DFT results

crystal; system; functional; in-plane strain perpendicular to the loading direction [%]
WMo2ReS8; two-dimensional (2D) nanosheet, uniaxial ε = +1% along the shortest lattice translation; r²SCAN; -0.322
TiSn3Se8; two-dimensional (2D) nanosheet, +1.5% in-plane uniaxial strain perpendicular to the shortest lattice vector; HSE06; -0.292
ZrSnSSe3; two-dimensional (2D) nanosheet, +2% in-plane uniaxial strain perpendicular to the shortest lattice vector; r²SCAN; -0.404
NbSe2Cl2; two-dimensional (2D) nanosheet, -1% in-plane uniaxial strain perpendicular to the shortest lattice vector; HSE06; 0.493